Computed values

harmonic transition-state theory on optB88-vdW//rev-vdW-DF2 gives the dissociation step *SiHOH → *OH + *SiH on the (111) facet of Mo (remark: the same calculation in rev-vdW-DF2 missed its lab check on barriers) a log₁₀ of the forward rate constant kf (s⁻¹) at 200 °C of 9.6, a log₁₀ of the forward rate constant kf (s⁻¹) at 300 °C of 10.2, a log₁₀ of the forward rate constant kf (s⁻¹) at 400 °C of 10.7 and a log10 of the reverse rate coefficient in s⁻¹ per surface site at 300 °C, for unit coverages of the reacting species of 7.2.